Crystal & System & Functional & d(Al–C) in the adsorbate [angstrom] & d(C–H) in the adsorbate [angstrom] \\
\hline
adsorbed Al(CH3)2 on CoAl(110) (mixed Al/Co termination, Cl precoverage 6.6 nm⁻²) & supercell area of 0.91 nm² & rev-vdW-DF2 & 1.95 & 1.10 \\